Simulation summary

| compound | theory | result |
|---|---|---|
| Ge in Si(001) in the presence of As (Δμ = −0.1 eV) | VASP (PBE) | surface free energy γs 0.423 J/m²; threshold chemical potential for clearing -0.875 eV; mean value of the surface stress 1.64 N/m; margin to a phase boundary 0.77 eV; segregation energy E_seg -0.0817 eV |
| Si in Ge(001) at −3% strain under Sb at Δμ = −0.45 eV | r2SCAN meta-GGA | surface free energy γs 0.711 J/m²; mean value of the surface stress -0.144 N/m; margin to a phase boundary 0.33 eV; segregation energy E_seg 0.0420 eV |